We ran r2SCAN+rVV10 on a Co atom (bonded to 5 C and Co; one of 2 alike) of gaseous dicobalt octacarbonyl (Co2(CO)8) (isolated molecule) and found that its minimum Co–C bond length is 1.78 Å, its largest bond length d(Co–C) is 1.94 Å and its Co–Co bond length is 2.51 Å.
We ran r2SCAN+rVV10 on a Co atom (in a molecule with no bond to the surface; bonded to 7 C) of intact adsorbed CoCp(CO)2 on amorphous SiO2 with 4.1 OH groups/nm² (coverage 0.69 per nm²) (remark: one small patch, and a learned potential made the glass; the surface is metastable, as it has a lower form) and found that its minimum Co–C bond length is 1.71 Å, its largest bond length d(Co–C) is 2.10 Å and its vertical offset Δz from the highest non-H atom of the pre-adsorption surface is 0.5 Å.
When a Co atom (in C10H8Co; bonded to 10 C, and to Co of the surface) of reacted CoCp2 (split into C10H8Co (on Co) and 2 × H (on Co)) on bare Co(0001) (coverage 1.19 per nm²) is calculated with r2SCAN+rVV10 (remark: other products may be lower), the minimum Co–C bond length is 2.02 Å, the largest bond length d(Co–C) is 2.13 Å, the distance from Co to the surface Co atom it is bonded to is 2.90 Å and the vertical offset Δz from the highest non-H atom of the pre-adsorption surface is 3.2 Å.